We ran HSE12 on Cr2CuRh (P4/mmm) and found that its density of states within about 0.4 eV of the Fermi level is 0.510 states/eV per atom and its largest spin moment on one atom is 3.768 μB.
We ran HSE06 hybrid DFT on Pb2CdS3 (I4/mmm) (+0.5% biaxial strain in the (110) plane) and found that its volume is 25 Å³/atom.
When Fe4Mn (C2/m) (under biaxial strain of +3.6% in the (001) plane, other dimensions fixed) is calculated with r2SCAN meta-GGA, the calculated band gap is 0.0 eV.
When Cd2PbSTe2 (Imm2) (biaxially strained by +0.5% in the (001) plane) is calculated with GLLB-SC, the calculated smallest direct gap is 2.144 eV.
When Y3MnAl3SiGe (P-6) (no spin) is calculated with WC, the calculated band gap is 0.0 eV.
We ran HSE06 hybrid DFT on Al2U (Fd-3m) (remark: doubtful) and found that its volume is 19 Å³/atom.
When Al3As7B2In2 (R3m) (under biaxial strain of -3% in the (0001) plane, other dimensions fixed) is calculated with r2SCAN meta-GGA, the reflectance at 589 nm is 31.68 %, the refractive index at 589 nm is 3.544, the extinction coefficient at 589 nm is 0.323, the refractive index at 193 nm is 1.492 and the extinction coefficient at 193 nm is 2.842.
We ran HSE06 hybrid DFT on Sr2In3GaO8 (R-3m) and found that its volume is 14 Å³/atom.
When Cu3Te2 (Cmcm) is calculated with BEEF-vdW, the volume is 20 Å³/atom.
We ran r2SCAN meta-GGA on chalcopyrite GeMgP2 and found that its lattice constant a is 5.757 Å, its lattice constant c is 10.62 Å, its density is 3.000 g/cm³ and its mean distance to the nearest neighbour is 2.382 Å. In experiments on GeMgP2 (sphalerite, F-43m), the density is 2.92 g/cm³ (298 K, X-ray).
We ran HSE06 hybrid DFT on CsMnO4Rb2 (I-42m) (at a pressure of 1.5 GPa) and found that its change in volume is -4.247 %.
We ran GGA-PBEsol on Y4Zn3Ga (R-3m) (+1.2% uniaxial strain along [1-100]) and found that its volume is 22 Å³/atom.
When As6La5Sc (C2/m) is calculated with HSE06 hybrid DFT, the calculated band gap is 0.0 eV.
When Ca5Cd (C2/m) is calculated with HSE06 hybrid DFT (remark: doubtful: it relaxed to a cell whose proportions differ from the given one's by over 8%), the density of states within about 0.2 eV of the Fermi level is 0.782 states/eV per atom.
We ran PET-OMat-S (machine-learned potential) on Hf3PtSb2Zr3 (P-62m) and found that its energy of formation is -0.7 eV/atom.
We ran r2SCAN meta-GGA on CuNi2PtRu4 (P4mm) and found that its bulk modulus is 271 GPa.